Calculated properties

| Compound | Space group | System | Method | Remark | Result |
|---|---|---|---|---|---|
| rhombohedral Al4C3 | R-3m | interstitial C | r2SCAN with HSE06 band edges | - | zero-phonon line for electron capture in charge state +1 1.24 eV; Franck–Condon shift for electron capture at charge +1 0.48 eV; mean phonon energy ħω for electron capture at q = +1 106 meV; lower bound on the HR factor for electron capture at charge +1 4.5; classical electron capture barrier for charge state +1 0.30 eV; peak emission energy E_em for electron capture at charge +1 (if radiative) 0.76 eV |
| zinc-blende Si₀.₅Ge₀.₅ | F-43m | P_Ge-V_Ge associate, ordered alloy structure | HSE06 | P_Ge–v_Ge(+1) can rearrange into a lower defect; P_Ge–v_Ge can rearrange into a lower defect; v_Ge(0) can rearrange into a lower defect | pair binding energy (P_Ge⁺ + V_Ge⁰ -> (P_Ge-V_Ge)⁺, positive if bound) 0.14 eV |
| Ti2NiIr | Fm-3m | (100) surface, ending in half a plane of Ti over NiIr | r2SCAN | - | work function φ 3.08 eV |
| GaN | - | Cd_Ga-Cd_Ga associate | r2SCAN | - | transition level ε(+/0) measured from the VBM -0.13 eV; transition level ε(0/-) measured from the VBM 0.26 eV; transition level ε(-/2-) measured from the VBM 0.98 eV |